Calculated properties

HSE06 with spin-orbit coupling where it matters, over all directions run on ZnIn2SnP4 (space group I-42m) finished: electron effective mass m* = 0.11 m₀
HSE06 with spin-orbit coupling where it matters run on Cd3GeO5 (space group P21, no. 4), carriers: electrons finished: electron effective mass m* = 0.25 m₀
HSE06 with spin-orbit coupling where it matters, over all directions run on TeO3 (space group R-3c, no. 167) finished: electron effective mass m* = 0.51 m₀
HSE06 with spin-orbit coupling where it matters, over all directions run on Hg5Al2Te8 (space group I-4m2) finished: electron effective mass m* = 0.10 m₀